Within DFT (LDA), wurtzite AlN co-doped with Ca (8.33% of cation sites) and Ti (8.33% of cation sites) (cell and ions relaxed to zero stress, single Al40Ca4Ti4N48 SQS cell) (remark: the same calculation in r2SCAN+rVV10 missed its lab check) is found to have an ε∞ (E ⊥ c) of 5.08 and a high-frequency dielectric constant parallel to the c axis of 5.40. Within DFT (LDA), wurtzite GaN co-doped with Mg (8.33% of cation sites) and Ti (8.33% of cation sites) ((0001) epitaxial film, 0% biaxial strain, alloy modeled by one Ga40Mg4Ti4N48 SQS) (remark: the same calculation in r2SCAN+rVV10 missed its lab check) is found to have an ε∞ (E ⊥ c) of 5.96 and a high-frequency dielectric constant parallel to the c axis of 6.25. Within DFT-PBEsol, w-AlN:Lu with Lu at 16.7% of cation sites ((0001) epitaxial film, -2% biaxial strain, alloy modeled by one Al40Lu8N48 SQS) (remark: the same calculation in r2SCAN+rVV10 missed its lab check) is found to have an ε∞ (E ⊥ c) of 5.03 and a high-frequency dielectric constant parallel to the c axis of 5.25. Within DFT-HSE06, w-AlN:Cr with Cr at 25% of cation sites (cell and ions relaxed to zero stress, single Al36Cr12N48 SQS cell) (remark: the same calculation in r2SCAN+rVV10 missed its lab check) is found to have an ε∞ (E ⊥ c) of 6.05 and a high-frequency dielectric constant parallel to the c axis of 5.71. Y-substituted wurtzite AlN (25% of all cation sites) with neighboring c-plane cation layers filled one by one (Al36Y12N48 periodic cell, no epitaxial constraint, relaxed lattice) was studied in DFT (LDA) (remark: the same calculation in r2SCAN+rVV10 missed its lab check; the cell is held, and may deform if free), where its ε∞ (E ⊥ c) equals 5.93 and its high-frequency dielectric constant parallel to the c axis equals 5.40. wurtzite GaN with Mg on 8.33% of the cation sites and O on 8.33% of the anion sites (stress-free, one quasi-random Ga44Mg4N44O4 cell) was studied in DFT-r2SCAN (remark: the same calculation in r2SCAN+rVV10 missed its lab check), where its ε∞ (E ⊥ c) equals 5.18 and its high-frequency dielectric constant parallel to the c axis equals 5.32. wurtzite AlN with Be on 12.5% of the cation sites and Hf on 12.5% of the cation sites (stress-free, one quasi-random Al36Be6Hf6N48 cell) was studied in DFT-PBEsol (remark: the same calculation in r2SCAN+rVV10 missed its lab check), where its ε∞ (E ⊥ c) equals 5.14 and its high-frequency dielectric constant parallel to the c axis equals 5.45. w-ZnO:Mg with Mg at 50% of cation sites ((0001) epitaxial film, -1% biaxial strain, alloy modeled by one Zn24Mg24O48 SQS) was studied in DFT-r2SCAN (remark: the same calculation in r2SCAN+rVV10 missed its lab check), where its ε∞ (E ⊥ c) equals 3.37 and its high-frequency dielectric constant parallel to the c axis equals 3.45. Within DFT-PBEsol, lanthanum-doped wurtzite AlN (25% of cation sites) with dopants only in alternate basal planes (Al36La12N48 periodic cell, no epitaxial constraint, relaxed lattice) (remark: the same calculation in r2SCAN+rVV10 missed its lab check) is found to have an ε∞ (E ⊥ c) of 6.50 and a high-frequency dielectric constant parallel to the c axis of 5.98. Within DFT (LDA), w-ZnO:Ca with Ca at 8.33% of cation sites ((0001) epitaxial film, -2% biaxial strain, alloy modeled by one Zn44Ca4O48 SQS) (remark: the same calculation in r2SCAN+rVV10 missed its lab check) is found to have an ε∞ (E ⊥ c) of 4.70 and a high-frequency dielectric constant parallel to the c axis of 4.86. Within r²SCAN+rVV10, wurtzite AlN co-doped with Mg (16.7% of cation sites) and Hf (16.7% of cation sites) ((0001) epitaxial film, 0% biaxial strain, alloy modeled by one Al32Mg8Hf8N48 SQS) (remark: this method missed its lab check) is found to have an ε∞ (E ⊥ c) of 4.76 and a high-frequency dielectric constant parallel to the c axis of 5.01.